First-principles data

r2SCAN meta-GGA run on BaCs₁₂I₁₄(101̄1) (space group R3̄) finished: surface energy σ = 0.14 J m⁻²